Calculated properties

According to optB88-vdW//rev-vdW-DF2, the elementary step SiH2I2* → SiH2I* + I* on the Co/Si-terminated CoSi(100) surface precovered by 2.6 acac nm⁻² (1.56 nm² cell, acac: acetylacetonate) (remark: the same calculation in rev-vdW-DF2 missed its lab check on clean surfaces' barriers; it may split as it lands) has a barrier height from the adsorbed reactant to the transition state of 0.21 eV.

According to PBEsol on HSE06 geometries, a substitutional Pd impurity at the Ti site in rutile titania in P4_2/mnm, tetragonal (charge +1, spin 1/2, about C1 symmetry, nucleus: Ti with 6 O at 1.80 to 2.16 Å, 2.16 Å from the atom with the most spin) (remark: hardly checked against measurements for such a metal; a lower, rearranged state exists) has an isotropic hyperfine parameter a for ⁴⁷Ti of 1.57 MHz and a dipolar hyperfine constant T for ⁴⁷Ti (A∥ = a_iso + 2T) of -0.09 MHz.

According to r²SCAN, Cl at a vacancy trap site in gold (Au) in Fm-3m, cubic (equilibrated vacancies, P_Cl2 = 1 bar, provided no compound phase forms) (remark: not checked against measurements) has a common logarithm of the equilibrium Cl-to-host atom ratio in solid solution at 100 °C of -17.2, a common logarithm of the equilibrium Cl-to-host atom ratio in solid solution at 400 °C of -11.2 and a common logarithm of the equilibrium Cl-to-host atom ratio in solid solution at 800 °C of -8.4.

According to r²SCAN, P_Sb substitutional defect at a 30° Shockley partial with Sb core in gallium antimonide (GaSb) in F-43m, cubic (Burgers vector 1/6⟨112⟩, line along ⟨110⟩, glide plane (111), core structure: glide set, with its core atoms paired along the line, one defect per 17.3 Å of line) (remark: this method missed its lab check in Si) has a defect–dislocation binding energy for q = 0, positive for attraction of 0.27 eV.